Calculated properties

## Cu2RhO2F in P21/m
r2SCAN+U results
calculated band gap: 1.11 eV

## bowieite (rhodium(III) sulfide)
HSE06 results
calculated band gap: 1.15 eV
experimental value: band gap = 0.8 eV (orthorhombic, thermal gap)

## Zn3ScN3 in Pnma
r2SCAN results
calculated band gap: 1.52 eV

## Na15CaIn4O9F11 in Pm
HSE06 results
calculated band gap: 2.61 eV

## PtSb2S4 in P-1
r2SCAN+rVV10 results
calculated band gap: 0.98 eV

## zinc-blende palladium monocarbide
r2SCAN+rVV10 results
calculated band gap: 0.00 eV

## GeSb2Se6 in C2/m
r2SCAN+rVV10 results
calculated band gap: 0.00 eV

## Cs8AuTl5In6 in R-3c
r2SCAN+rVV10 results
calculated band gap: 0.59 eV

## BaPbAc2Ni2Ru2O12 in R-3
HSE06 results
calculated band gap: 2.06 eV

## BiPtTiO6 in C2
HSE06+D3 results
calculated band gap: 2.13 eV

## Nb6VGe in Pm-3
r2SCAN results
calculated band gap: 0.00 eV

## La2AlSe5 in Cm
r2SCAN+rVV10 results
calculated band gap: 1.26 eV

## wurtzite magnesium telluride
DD-RSH-CAM with spin-orbit coupling results
calculated band gap: 3.79 eV
experimental value: band gap = 3.49 eV (β, wurtzite, direct)

## Y2BiO5 in P21/c
r2SCAN+rVV10 results
calculated band gap: 1.31 eV

## Ba3Ru2O9 in R-3c
HSE06 results
calculated band gap: 0.64 eV

## BaBi2O6 in Pmma
r2SCANh results
calculated band gap: 0.19 eV
experimental value: BaBi2O6 (P-31m): optical gap = 1.93 eV (diffuse reflectance)